[r²SCAN+rVV10] GeBi2Te4 in #160, 2D form, 2-layer slab: cleavage energy = 0.35 J m⁻²
[r²SCAN+D3(BJ)] arsenic (As) in #64, 2D form, 3-layer slab: cleavage energy = 0.49 J m⁻²
[rev-vdW-DF2] boron nitride (BN) in #187, 2D form, 2-layer slab: cleavage energy = 0.40 J m⁻²
[DFT (LDA)] Cr2SbBr2I in Pmm2, sheet, 1 layer (remark: doubtful): cleavage energy = 0.22 J m⁻²